{"formula": "diamond cubic Si", "sg": "#227", "case": "substitutional Ge dopant (Ge_Si), most favourable atomic arrangement for each defect charge", "xc": "r2SCAN meta-GGA", "defect relaxation volume for q = 0 [Å3]": 2.2, "rate of change of formation energy with (001) in-plane biaxial tensile strain at charge 0 [meV/%]": -17, "dE_f/dε (uniaxial stress ∥ [110], tensile ε > 0, q = 0) [meV/%]": -8}
{"formula": "an isolated pair of neutral Se and Ba atoms", "case": "lowest electronic state found, relative to the separate atoms", "xc": "scalar-relativistic r2SCAN", "remark": "not checked against measurements", "interatomic potential energy U(r) at r = 0.7 Å [eV]": 920.3, "interatomic potential energy U(r) at r = 0.8 Å [eV]": 556.8, "interatomic potential energy U(r) at r = 0.9 Å [eV]": 350.3, "interatomic potential energy U(r) at r = 1 Å [eV]": 230.4, "interatomic potential energy U(r) at r = 1.1 Å [eV]": 156.0, "interatomic potential energy U(r) at r = 1.2 Å [eV]": 106.9}
{"formula": "Ru at the coincidence interface of Cu(111) with two sheets of graphene", "case": "one solute atom per 0.66 nm², matched at 12:13 surface cells, rotated by 16.1°, graphene strained by -1.5% and -1.5%", "xc": "RPBE+D4", "remark": "the same calculation in r2SCAN missed its lab check; an idealized interface, with no sites tried inside the graphene", "Rice-Wang strengthening energy per solute atom (negative if embrittling) with the solute on the graphene fracture surface [eV]": 4.36}
{"formula": "AlPt", "sg": "#198", "case": "freestanding (111) thin film (t = 0.56 nm), asymmetric slab of 8 atomic layers, Pt-terminated top surface cut 0.87 Å above the next Al layer, T = 300 K, transport along [1-21]", "xc": "PBEsol + non-self-consistent spin-orbit coupling on rescaled r2SCAN geometries", "remark": "not checked against measurements", "ballistic conductance normalised to width [G₀/nm]": 2.76, "ballistic conductance per unit cross-sectional area [×10¹⁵ S/m²]": 0.380, "ballistic conductance per unit area relative to bulk": 1.89, "fraction of bulk conductivity at the same constant scattering time": 1.31}